Simulation summary

With r2SCAN+rVV10, we obtain for a Si atom (in C5H15N2Si; bonded to 2 N and C, and to O of the surface) of the adsorbed product of the step O-H* + SiMe2(NMe2)2 → O-SiMe(NMe2)2* + CH4 on am-SiO2 with a surface OH concentration of 4.1 per nm² (surface coverage 0.69 nm⁻²) (remark: one small patch, and a learned potential made the glass; the surface is metastable, as it has a lower form; the product may have lower forms) a d_min(Si–N) of 1.70 Å, a longest Si–N bond of 1.76 Å, a d_Si-C of 1.85 Å, a Si(adsorbate)-O(surface) bond distance of 1.64 Å and a perpendicular height above the outermost heavy atom of the adsorbate-free substrate of 0.7 Å.

With r2SCAN+rVV10, we obtain for a surface Si atom (bonded to 3 N, and to C of the adsorbate; 0.2 Å below the adsorbate-free surface's top heavy atom; one of 2 alike) beside reacted AlMe2Cl (split into Al (on N), 2 × CH3 (on Si) and Cl (on Si)) on beta-Si3N4 (0001) (clean surface) (surface coverage 0.67 nm⁻²) (remark: the surface is metastable, as it has a lower form; other products may be lower) a d_min(Si–N) of 1.73 Å, a longest Si–N bond of 1.78 Å and a d(Si–C_ads) of 1.87 Å.